Computed values

When K2Mg2BiSb (P4mm) is calculated with DFT-PBE, the density is 3.78 g/cm³, the energy above competing phases is 2 meV/atom and the cohesive energy is 2.21 eV/atom.

We ran DFT (r2SCAN) on K₄CuF₆ (P-1) (remark: the magnetic order is undecided) and found that its largest atomic moment is 0.75 μB, its magnetisation is 0.06 T and its lead of parallel spins over the best other order is 0.0 meV per magnetic atom.

When LaCO (C2/m) is calculated with vdW-DF3-opt2, the volume is 17.0 Å³ per atom.

We ran r2SCAN+U on Co₂TeO₆ (P2) and found that its magnetic moment is 0.00 μB per atom.

When GdSc₂B₆ (C2/m) is calculated with DFT (r2SCAN), the shear modulus is 172 GPa and the Young's modulus is 390 GPa.

We ran r2SCAN+rVV10 on brucite Mg(OH)₂ and found that its barrier to sliding is 11.37 meV/Å² and its barrier to sliding, at the harder gap if there are two is 11.37 meV/Å².

We ran r2SCAN+rVV10 on As₂Te₃ (Cm) and found that its formation energy is 0.04 eV per atom. When As2Te3 (C2/m) is measured, the formation enthalpy is -9 kcal/mol (298 K).

We ran hybrid DFT (HSE06) on WS₂ (R-3m) and found that its computed band gap is 1.79 eV. Experiment gives WS2 (layer-type, P63/mmc) a band gap of 1.35 eV.

We ran r2SCAN+U on V₅F₁₂ (P2) and found that its volume is 12.2 Å³ per atom.

We ran hybrid DFT (HSE06) on MnPtO4 (P1) and found that its computed band gap is 2.21 eV.

When Pa2Pt5In4 (R3m) is calculated with DFT (r2SCAN), the formation energy is -0.79 eV per atom.

We ran DFT-PBE on BaSr₂V₂O₈ (R-3m) and found that its volume is 15.0 Å³ per atom.